DFT results

At the r²SCAN level, Pd$_{2}$PtAl (I4/mcm) shows an absolute value of the nuclear quadrupole coupling constant of aluminum of 3.80 MHz and a frequency of the uppermost Al NQR line of 1.14 MHz.